Task: estimate the HSE06+D3 result for In$_2$Ga$_4$SeS$_5$ (space group Cm).
Answer: mean distance from In to its 4 nearest neighbours 2.559 Å